DFT results

## reaction Al(CH3CH(CH2)CH3)2(CH2CHCH2)* → Al(CH3CH(CH2)CH3)2* + CH2CHCH2* on Al/Co-terminated CoAl(110)
RPBE//rev-vdW-DF2 results
remark: a bond is so stretched that an adsorbate may be little more than its pieces; the program warned about an electronic state; no saddle, as the path falls straight to the products; the top lies below the separated reactants or products
peak energy of the proposed reaction pathway with respect to the adsorbed reactant: -0.03 eV

## SiHOC(CH3)(CHC(CH3)(O))* → SiH* + acac* on Mo(111), acac: acetylacetonate
optB88-vdW//rev-vdW-DF2 results
remark: the same calculation in rev-vdW-DF2 missed its lab check; the barrier may be far too high, as the path may not begin at the reactant's lowest pose; no saddle, as the path falls straight to the products
peak energy of the proposed reaction pathway with respect to the adsorbed reactant: 0.43 eV

## SiH2* → SiH* + H* on Ir(111)
r²SCAN+rVV10//rev-vdW-DF2 results
remark: the same calculation in rev-vdW-DF2 missed its lab check; no saddle was found on the path
peak energy of the proposed reaction pathway with respect to the adsorbed reactant: 0.00 eV

## dissociation of MoO2Br* into MoOBr* and O* on Si-terminated hexagonal MoSi2(10-11)
rev-vdW-DF2 results
remark: this method missed its lab check; no saddle, as the path falls straight to the products
peak energy of the proposed reaction pathway with respect to the adsorbed reactant: 0.89 eV